Simulation summary

| crystal | space group | method | calculated band-gap energy [eV] | measured |
|---|---|---|---|---|
| SZn | P6$_{3}$/mmc | DFT (r2SCAN) | 0.82 | SZn (phase not stated): band gap 3.8 eV (direct) |